Calculated properties

Q: What does ωB97X-D3(BJ) give for gaseous MoCp(CO)(NO)⁺ (doublet, cation of: carbonyl(cyclopentadienyl)(nitrosyl)molybdenum)?
A: The Hirshfeld charge of the molybdenum atom is 0.62 e, the Hirshfeld partial charge on the cyclopentadienyl (Cp) ligand is 0.29 e, the Hirshfeld charge of the carbonyl ligand is 0.14 e, the Hirshfeld charge on the nitrosyl ligand is -0.05 e, the spin population (Hirshfeld) of the molybdenum atom is 1.12 and the sum of Hirshfeld atomic spin populations over the Cp ligand is 0.11.

Task: estimate the ωB97X-D3(BJ) result for gaseous MoCp(NO)⁻ (quartet, anion of: (cyclopentadienyl)(nitrosyl)molybdenum).
Answer: Hirshfeld charge of the molybdenum atom 0.14 e, Hirshfeld partial charge on the cyclopentadienyl (Cp) ligand -0.49 e, Hirshfeld charge on the nitrosyl ligand -0.66 e, spin population (Hirshfeld) of the molybdenum atom 2.90, sum of Hirshfeld atomic spin populations over the Cp ligand 0.33 and Hirshfeld spin population on the nitrosyl ligand -0.22

Task: estimate the ωB97X-D3(BJ) result for gaseous Mo(O)EtCl⁺ (doublet, cation of: chloro(ethyl)oxomolybdenum).
Answer: Hirshfeld charge of the molybdenum atom 0.94 e, Hirshfeld charge of the oxygen atom -0.19 e, sum of Hirshfeld atomic charges over the CH2CH3 ligand 0.30 e, Hirshfeld charge of the chlorine atom -0.05 e, spin population (Hirshfeld) of the molybdenum atom 0.92 and spin population (Hirshfeld) of the oxygen atom -0.03

Task: estimate the ωB97X-D3(BJ) result for gaseous Mo(iPrCp)H2⁻ (quintet, anion of: dihydrido(isopropylcyclopentadienyl)molybdenum) (remark: a ground state's spin is unsure).
Answer: Hirshfeld charge of the molybdenum atom 0.07 e, Hirshfeld charge on the isopropylcyclopentadienyl ligand -0.54 e, net Hirshfeld charge on each monatomic H ligand of the central Mo -0.27 e, spin population (Hirshfeld) of the molybdenum atom 3.52, Hirshfeld spin population on the isopropylcyclopentadienyl ligand 0.38 and spin population (Hirshfeld) of each terminal hydrogen attached to the central molybdenum 0.05

Task: estimate the ωB97X-D3(BJ) result for gaseous MoCl(CO)3 (name: tricarbonylchloromolybdenum).
Answer: Hirshfeld charge of the molybdenum atom 0.45 e, Hirshfeld charge of the chlorine atom -0.26 e, lowest CO ligand charge (Hirshfeld) -0.10 e, highest net charge on an individual carbonyl ligand from Hirshfeld population analysis -0.05 e, spin population (Hirshfeld) of the molybdenum atom 0.67 and spin population (Hirshfeld) of the chlorine atom 0.04

Q: What does ωB97X-D3(BJ) give for gaseous MoMeCl2⁺ (triplet, cation of: dichloro(methyl)molybdenum)?
A: The Hirshfeld charge of the molybdenum atom is 0.87 e, the methyl ligand Hirshfeld charge q(Me) is 0.07 e, the Hirshfeld partial charge on each chlorine atom is 0.03 e, the spin population (Hirshfeld) of the molybdenum atom is 1.85, the Hirshfeld spin population on the methyl ligand is 0.07 and the Hirshfeld spin population per Cl atom is 0.04.

Q: What does ωB97X-D3(BJ) give for gaseous MoCp(allyl)(CO)⁻ (doublet, anion of: (allyl)(carbonyl)(cyclopentadienyl)molybdenum)?
A: The Hirshfeld charge of the molybdenum atom is 0.34 e, the Hirshfeld partial charge on the cyclopentadienyl (Cp) ligand is -0.40 e, the total Hirshfeld charge of the allyl fragment is -0.54 e, the Hirshfeld charge of the carbonyl ligand is -0.40 e, the spin population (Hirshfeld) of the molybdenum atom is 0.76 and the sum of Hirshfeld atomic spin populations over the Cp ligand is 0.12.